Simulation summary

Within the study of a defect (r²SCAN+rVV10, against HSE06's band edges), a hydrogen interstitial defect (H_i) in half-Heusler TiPtSn [F-43m, cubic] is found to have a defect formation enthalpy at mid-gap E_F under the growth conditions most favourable to the defect of 1.62 eV.
Interstitial H in β-GeSe2 [P21/c] was studied in the study of a defect (r²SCAN+rVV10, against HSE06's band edges, with one trapped carrier's self-interaction removed), where its defect formation enthalpy at mid-gap E_F under the growth conditions most favourable to the defect equals 1.45 eV.
Within the study of a defect (r²SCAN, against HSE06's band edges), a copper interstitial defect (Cu_i) in larnite (Ca2SiO4) is found to have a defect formation enthalpy at mid-gap E_F under the growth conditions most favourable to the defect of 3.07 eV and a copper interstitial defect formation energy relative to the pure element, with the Fermi level at midgap of 3.07 eV.
Within the study of a defect (r²SCAN, against HSE06's band edges), a fluorine interstitial defect (F_i) in C-type La2O3 is found to have a defect formation enthalpy at mid-gap E_F under the growth conditions most favourable to the defect of -0.41 eV and a fluorine interstitial defect formation energy relative to the pure element, with the Fermi level at midgap of -4.23 eV.
Within the study of a defect (r²SCAN+rVV10, against HSE06's band edges), a hydrogen interstitial defect (H_i) in In2Ga7AlAs10 [P1, triclinic] is found to have a defect formation enthalpy at mid-gap E_F under the growth conditions most favourable to the defect of 1.93 eV.
Gallium-site magnesium (MgGa) in ZnGa2TiN4 [Pmn21, orthorhombic] was studied in the study of a defect (r²SCAN, against HSE06's band edges, with one trapped carrier's self-interaction removed), where its defect formation enthalpy at mid-gap E_F under the growth conditions most favourable to the defect equals 0.74 eV.
Sulfur-site phosphorus (PS) in Ge4SeS3 [P-1, triclinic] was studied in the study of a defect (r²SCAN+rVV10, against HSE06's band edges), where its defect formation enthalpy at mid-gap E_F under the growth conditions most favourable to the defect equals 0.35 eV.
Within the study of a defect (r²SCAN, against HSE06's band edges), interstitial Na in MgAl2O4 spinel [Fd-3m] is found to have a defect formation enthalpy at mid-gap E_F under the growth conditions most favourable to the defect of 2.23 eV and a sodium interstitial defect formation energy relative to the pure element, with the Fermi level at midgap of 2.19 eV.
A silver interstitial defect (Ag_i) in scheelite-type HfSiO4 was studied in the study of a defect (r²SCAN, against HSE06's band edges), where its defect formation enthalpy at mid-gap E_F under the growth conditions most favourable to the defect equals 7.52 eV and its silver interstitial defect formation energy relative to the pure element, with the Fermi level at midgap equals 7.52 eV.
Sulfur-site phosphorus (PS) in As4S6 [Fd-3m, cubic] was studied in the study of a defect (r²SCAN+rVV10, against HSE06's band edges), where its defect formation enthalpy at mid-gap E_F under the growth conditions most favourable to the defect equals 2.35 eV.
Interstitial Na in BaLaAlTiO6 [P4mm] was studied in the study of a defect (r²SCAN, against HSE06's band edges), where its defect formation enthalpy at mid-gap E_F under the growth conditions most favourable to the defect equals 2.56 eV and its sodium interstitial defect formation energy relative to the pure element, with the Fermi level at midgap equals 2.37 eV.
Sulfur-site phosphorus (PS) in Tl2CS3 [C2/c, monoclinic] was studied in the study of a defect (r²SCAN+rVV10, against HSE06's band edges), where its defect formation enthalpy at mid-gap E_F under the growth conditions most favourable to the defect equals 3.64 eV.
Oxygen-site nitrogen (NO) in TiOsO3 [R-3, rhombohedral] was studied in the study of a defect (r²SCAN+rVV10, against HSE06's band edges), where its defect formation enthalpy at mid-gap E_F under the growth conditions most favourable to the defect equals 1.82 eV.
Sulfur-site phosphorus (PS) in Ag2BeGeS4 [Pmn21, orthorhombic] was studied in the study of a defect (r²SCAN, against HSE06's band edges), where its defect formation enthalpy at mid-gap E_F under the growth conditions most favourable to the defect equals 0.90 eV.
A sodium interstitial defect (Na_i) in SrSc2O4 [Pnma, orthorhombic] was studied in the study of a defect (r²SCAN, against HSE06's band edges, with one trapped carrier's self-interaction removed), where its defect formation enthalpy at mid-gap E_F under the growth conditions most favourable to the defect equals 2.06 eV and its sodium interstitial defect formation energy relative to the pure element, with the Fermi level at midgap equals 2.06 eV.
Copper-site nickel (NiCu) in CuMg2AlS4 [Pmn21, orthorhombic] was studied in the study of a defect (r²SCAN, against HSE06's band edges), where its defect formation enthalpy at mid-gap E_F under the growth conditions most favourable to the defect equals 0.53 eV.
Within the study of a defect (r²SCAN, against HSE06's band edges), a hydrogen interstitial defect (H_i) in AcVO4 [P21/c, monoclinic] is found to have a defect formation enthalpy at mid-gap E_F under the growth conditions most favourable to the defect of 0.30 eV.
A hydrogen interstitial defect (H_i) in YZnAsS [P3m1, trigonal] was studied in the study of a defect (r²SCAN, against HSE06's band edges), where its defect formation enthalpy at mid-gap E_F under the growth conditions most favourable to the defect equals 1.68 eV.
Within the study of a defect (r²SCAN, against HSE06's band edges), a chlorine interstitial defect (Cl_i) in ilmenite-type MgGeO3 [R-3, rhombohedral] is found to have a defect formation enthalpy at mid-gap E_F under the growth conditions most favourable to the defect of 7.71 eV and a chlorine interstitial defect formation energy relative to the pure element, with the Fermi level at midgap of 6.51 eV.
A hydrogen interstitial defect (H_i) in PbY6Ge2S14 [P3, trigonal] was studied in the study of a defect (r²SCAN, against HSE06's band edges), where its defect formation enthalpy at mid-gap E_F under the growth conditions most favourable to the defect equals 1.48 eV.
Within the study of a defect (r²SCAN, against HSE06's band edges, with one trapped carrier's self-interaction removed), zinc-site copper (CuZn) in ZnAlPS [Pmn21, orthorhombic] is found to have a defect formation enthalpy at mid-gap E_F under the growth conditions most favourable to the defect of 0.23 eV.
Within the study of a defect (r²SCAN, against HSE06's band edges), a hydrogen interstitial defect (H_i) in BaYCuS3 [Cmcm, orthorhombic] is found to have a defect formation enthalpy at mid-gap E_F under the growth conditions most favourable to the defect of 1.57 eV and a ΔE_form(H_i, q = +1) at the VBM of 0.51 eV.
Within the study of a defect (r²SCAN+rVV10, against HSE06's band edges), a hydrogen interstitial defect (H_i) in GeSb2Br2 [P-3m1, trigonal] is found to have a defect formation enthalpy at mid-gap E_F under the growth conditions most favourable to the defect of 0.61 eV.
Within the study of a defect (r²SCAN, against HSE06's band edges), oxygen-site nitrogen (NO) in MgAu2HfO4 [P2/c, monoclinic] is found to have a defect formation enthalpy at mid-gap E_F under the growth conditions most favourable to the defect of 3.81 eV.